{"formula": "MoO2Br2* dissociation to MoO2Br* + Br* on B/Mo(321) with 16.2 B atoms/nm²", "case": "1.11 nm² cell", "xc": "rev-vdW-DF2", "remark": "this method missed its lab check on clean surfaces' barriers; the search may have missed a lower arrangement of the layer; the clean surface's value is doubtful", "transition-state energy relative to that on the clean surface, both referenced to the gas phase [eV]": 3.16}
{"formula": "Si4O5N2/Si(001)", "case": "Si atom (bonded to 1 O at 1.65 Å, 2 N at 1.75 to 1.80 Å and 1 Si at 2.48 Å; 1.4 Å from the defect's centre; 3.8 Å into the amorphous Si4O5N2 from the interface) at an O vacancy (charge 0; 4.2 Å into the amorphous Si4O5N2 from the interface) in a stack", "xc": "HSE06 ΔSCF", "remark": "atoms' shifts narrowly missed their lab check; one small model of the interface; the frozen core made Si's shifts 12% too large in test molecules; includes this model's interface dipole", "Si 2p XPS chemical shift from the mean binding energy inside the defect-free silicon [eV]": 3.18}
{"formula": "gas-phase abstraction Ru(C2H5)Cp(CO)2 + O → Ru(CH3CH)Cp(CO)2 + OH", "xc": "PW6B95-D3(BJ)//ωB97X-D3(BJ)", "remark": "the same calculation in ωB97M-V missed its lab check on transition metals' reaction enthalpies", "reaction enthalpy ΔHr (298 K) [kJ mol⁻¹]": -26.7}
{"formula": "Si on Hf's site near the interface of monoclinic HfO2(001) on amorphous SiO2", "case": "5.8 Å into the monoclinic HfO2 from interface 1, at a site bonded to 7 O", "xc": "HSE06 hybrid DFT", "remark": "one site in one model", "net magnetic moment (spin only) in charge state 0 [Bohr magnetons]": 0.00, "distance from the Si atom to its nearest bonded neighbor, O, in the 0 charge state [Å]": 1.633, "intrinsic atomic orbital charge, Si atom, q = 0 [e]": 1.72}
{"formula": "amorphous mixed oxide of indium, gallium and zinc in the atomic proportions 1:1:2", "case": "O atom (bonded to 1 In, 1 Ga and 1 Zn; 3.00 Å from the defect) at an O vacancy (charge +2; the missing O was bonded to 2 In and 1 Ga; nearest metals In at 2.3 Å, In at 2.3 Å, Ga at 3.2 Å, Ga at 3.3 Å and Ga at 3.3 Å)", "xc": "HSE06 on r2SCAN geometries", "remark": "such values missed their lab check; a learned potential made the glass; includes a lasting rearrangement of the glass", "¹⁷O QCC (C_Q) [MHz]": 5.38}
{"formula": "monoclinic HfO2", "case": "pair made of S substituting for O and Mg substituting for Hf, charge +2, on the O site with 3 Hf at 2.04 to 2.14 Å, atom: Mg with 5 O at 1.94 to 2.17 Å, 1 S at 2.34 Å and 2 Hf at 2.75 to 2.84 Å, part of the defect", "xc": "PBEsol ΔSCF on r2SCAN geometries", "remark": "such values missed their lab check, which had only other elements; the frozen core may make Mg's shifts 10 to 20% too large", "Mg 2p core-level binding energy shift relative to substitutional Mg on the Hf site in charge state -2 [eV]": 0.02}
{"formula": "Zn-on-Al substitutional defect near the amorphous Al2O3/amorphous InGaZnO4 heterointerface", "case": "4.9 Å into the amorphous Al2O3 from interface 2, at a site bonded to 5 O", "xc": "TASK", "remark": "one site in one model; one charge is only metastable; the glass itself may hold the carrier; involves a charge at which the stack's own anions bond to each other; the same calculation in HSE06 missed its lab check", "thermodynamic transition level ε(+1/0) relative to the valence band maximum of amorphous InGaZnO4 [eV]": -0.17}
{"formula": "amorphous In-Zn-O with In:Zn = 1:3", "case": "O atom (neighbours Zn at 1.95 Å (which has 4 O), Zn at 1.97 Å (4 O), Zn at 2.01 Å (4 O), In at 2.28 Å (5 O)), defect-free, quenched sample 5, 1 eV broadening, energy scale calibrated to ZnO's measured peak", "xc": "LAK with a full core hole on r2SCAN geometries", "remark": "such values missed their lab check; a learned potential made the glass", "X-ray absorption onset E_onset at the O K edge (0.25 Mb criterion) [eV]": 531.78, "spectral centroid Ec of the oxygen K-edge absorption in the range 528 to 548 eV [eV]": 538.31, "O K-edge NEXAFS peak position (1st of 3) [eV]": 533.9, "energy of the 2nd of 3 peaks in the O K-edge XANES [eV]": 536.4, "photon energy at the 3rd of 3 O K-edge absorption maxima [eV]": 540.0}
{"formula": "monoclinic ZrO2", "sg": "P21/c", "case": "Ag on Zr's site, net spin 0 μB at charge -1 and 1 μB at charge -2", "xc": "HISS", "remark": "such values missed their lab check", "emission linewidth at 0 K for electron capture by the -1 charge state [eV]": 0.57}
{"formula": "bare Cu(110)", "case": "Si atom (in ClH2Si; bonded to 2 H and Cl, and to 5 Cu of the surface) of the adsorbed product of the step SiH2Cl2 → SiH2Cl* + Cl*, coverage 0.93 per nm²", "xc": "RPBE ΔSCF on r2SCAN+rVV10 geometries", "remark": "its lab check passed, but had no case like this; the product may have lower forms", "Si 2p3/2 BE (vs. EF, one-point calibration to experiment) [eV]": 100.68}
{"formula": "zinc-blende SiGe", "sg": "F-43m", "case": "B on Si's site next to interstitial F, an ordered alloy, charge -1, spin 1/2, about C3v symmetry, nucleus: Si with 4 Ge at 2.36 to 2.40 Å, 2.36 Å from the atom with the most spin, mean of 3 alike", "xc": "DD-PBE0 on HSE06 geometries", "remark": "this charge is never the stable one; probably depends on the cell's size; the isotropic part lacks core polarization", "isotropic hyperfine interaction with the ²⁹Si nucleus [MHz]": -69.0, "silicon-29 dipolar hyperfine coupling constant (A∥ − A_iso)/2 [MHz]": -2.16}
{"formula": "amorphous In-Ga-Zn oxide (In:Ga:Zn = 3:1:1)", "case": "O atom (neighbours In at 2.09 Å (which has 6 O), In at 2.12 Å (5 O), In at 2.23 Å (5 O), In at 2.53 Å (5 O); 2.55 Å from the defect) at interstitial H (charge -1; as H on metal; nearest metals In at 1.8 Å, In at 2.0 Å, Ga at 3.2 Å, Zn at 3.3 Å and Ga at 3.5 Å)", "xc": "HSE06 on r2SCAN geometries", "remark": "such values missed their lab check; a learned potential made the glass; usually not the lowest form at this charge", "¹⁷O QCC (C_Q) [MHz]": 2.46, "asymmetry parameter η of the electric field gradient tensor": 0.43}
{"formula": "PtAl2", "sg": "Fm-3m", "case": "fluorite-type structure, in uniaxial strain normal to (100), lateral lattice held", "xc": "r2SCAN meta-GGA", "deformation energy ΔE at 1.2% strain in tension [meV per atom]": 1.5, "deformation energy ΔE at 3% strain in tension [meV per atom]": 8.7, "deformation energy ΔE at 6% strain in tension [meV per atom]": 32.9, "deformation energy ΔE at 9% strain in tension [meV per atom]": 70.4, "deformation energy ΔE at 12% strain in tension [meV per atom]": 119.3, "deformation energy ΔE at 15% strain in tension [meV per atom]": 178.1}
{"formula": "amorphous Ga-Zn-O with Ga:Zn = 2:1", "case": "Ga atom (neighbours O at 1.84, 1.87, 1.89 and 1.89 Å; nearest metal Ga at 3.14 Å; 2.99 Å from the defect) at an O vacancy holding one H (charge 0; as H on metal; the missing O was bonded to 2 Ga and 1 Zn; nearest metals Ga at 1.6 Å, Zn at 1.8 Å, Ga at 3.0 Å, Zn at 3.3 Å and Ga at 3.4 Å)", "xc": "LAK on r2SCAN geometries", "remark": "a learned potential made the glass; this form is never the stable one in HSE06", "atomic s spin population ρs in the PAW sphere [electrons]": 0.004, "p-projected spin density integrated over the atomic PAW sphere [electrons]": 0.005, "d component of the site-projected spin magnetisation (PAW sphere) [electrons]": 0.002}
{"formula": "single Co adatom on the Al(111) surface alloy with 25 at.% In in the outermost layer", "xc": "r2SCAN+rVV10", "remark": "this method missed its lab check on metal adatoms; functionals disagree on its spin; the added element's arrangement is assumed; one such structure, met by chance", "adsorption energy of the atom from vacuum, after it has incorporated into or reconstructed the surface [eV]": -5.192}
{"formula": "Si:MgZnO2 (Pmc2₁) at [Si] = 6.6×10²⁰ cm⁻³, i.e. 3.12% of the Mg sites", "case": "ordered alloy, periodic array of neutral dopants, at the undoped r2SCAN lattice, no spin-orbit coupling", "xc": "LAK on r2SCAN geometries", "remark": "not checked against measurements", "EF − EC (rigid-band approximation, undoped host at the same electron concentration) [eV]": 1.084, "N(EF) of the undoped host with rigid bands filled to the same electron concentration [per eV per cm³]": 2.3e+21}
{"formula": "amorphous In-Ga-O with In:Ga = 1:5", "case": "metal with a share of the trapped electrons at an O vacancy (charge 0)", "xc": "r2SCAN meta-GGA", "remark": "such values missed their lab check; a learned potential made the glass; some sites include a lasting rearrangement of the glass", "average magnitude of C_Q(⁷¹Ga) over 50 such Ga sites [MHz]": 22.0, "magnitude of the weakest ⁷¹Ga NMR quadrupolar coupling C_Q among 50 such Ga sites [MHz]": 9.2, "maximum magnitude of C_Q(⁷¹Ga) over 50 such Ga sites [MHz]": 35.3, "1σ spread of the ⁷¹Ga NQCC (C_Q, absolute value) across 50 Ga-occupied sites [MHz]": 6.0, "mean absolute quadrupolar coupling constant C_Q (e²qQ/h) of ⁷¹Ga over the 40 sites with 3 O neighbours [MHz]": 22.5, "mean absolute quadrupolar coupling constant C_Q (e²qQ/h) of ⁷¹Ga over the 10 sites with 4 O neighbours [MHz]": 20.3}
{"formula": "amorphous Ga-Zn-O with Ga:Zn = 5:1", "case": "Ga atom (bonded to 4 O; 3.60 Å from the defect) at interstitial H (charge -1; as a hydroxyl; nearest metals Ga at 2.4 Å, Ga at 2.5 Å, Ga at 2.6 Å, Ga at 2.6 Å and Ga at 2.9 Å)", "xc": "r2SCAN meta-GGA", "remark": "not checked against measurements; a learned potential made the glass; metals trap two of the electrons; includes a lasting rearrangement of the glass; without the cell's charged background, about 0.2 eV higher per unit of positive charge; with the core hole its sign may differ", "initial-state Ga 1s binding energy relative to the average for gallium in the defect-free film [eV]": 0.06, "Ga 1s binding energy shift without final-state effects, relative to the same atom in the absence of the defect [eV]": 0.12}
{"formula": "polar o-Hf0.5Zr0.5O2 co-doped on the cation sublattice with Ga (6.25%) and P (6.25%)", "case": "stress-free, one quasi-random Hf14Zr14Ga2P2O64 cell", "xc": "DFT-LDA", "εr^S (static, mean)": 23.3, "ε11^S (static, a = long axis)": 19.8, "ε22^S (static)": 24.1, "polar-axis (c) static dielectric constant, strain-clamped": 26.0}
{"formula": "4H-SiC(0001) with one H on each top Si atom", "case": "recoil ejection of C from the surface, kick along the outward normal to the C atom, which has 4 C-Si bonds to the surface and lies 2.10 Å below the highest atom, 0.98 nm² cell at 0 K, one trajectory after a recoil of 19.71 eV", "xc": "r2SCAN molecular dynamics", "F_restoring on C at t = 3.08 fs [eV/Å]": 5.66, "F_restoring on C at t = 6.42 fs [eV/Å]": 6.35, "F_restoring on C at t = 9.5 fs [eV/Å]": 7.90, "F_restoring on C at t = 13.89 fs [eV/Å]": 4.91, "F_restoring on C at t = 18.87 fs [eV/Å]": 4.65, "F_restoring on C at t = 25.56 fs [eV/Å]": 3.28}
{"formula": "sinoite (Si2N2O)", "case": "pair made of a Si vacancy and an O vacancy, in its lowest form at each charge", "xc": "r2SCAN meta-GGA", "remark": "the spin is unsure; not checked against measurements", "relaxation volume of the defect with charge 0 [Å3]": 2.6}
{"formula": "bare Si(100), with buckled dimers (p(2×2))", "case": "band of the Si-O stretch of O bonded to Mo and Si (one mode per cell) at the reacting site after the step MoO2Cl2 → MoO2Cl* + Cl*, 1.2 nm² cell", "xc": "DFT (PBEsol)", "remark": "not checked against measurements; the product may have lower forms", "infrared intensity per cell for polarization perpendicular to the surface [km/mol]": 13}
{"formula": "HfN", "sg": "Fm-3m", "case": "suspended (100)-oriented film, 2.25 nm in thickness,, 10 atomic layers, 300 K, current along [011]", "xc": "r2SCAN meta-GGA", "remark": "not checked against measurements", "ballistic conductance per unit width for a Fermi level shift of -0.2 eV [G₀/nm]": 28.6, "ballistic conductance per unit width for a Fermi level shift of -0.1 eV [G₀/nm]": 28.6, "ballistic conductance per unit width for a Fermi level shift of +0.1 eV [G₀/nm]": 30.8, "ballistic conductance per unit width for a Fermi level shift of +0.2 eV [G₀/nm]": 30.4}
{"formula": "TiSi2", "sg": "Cmcm", "case": "interstitial Ru", "xc": "PBEsol on r2SCAN geometries", "remark": "not checked against measurements", "solution energy of Ru relative to bulk Ru [eV]": 1.16}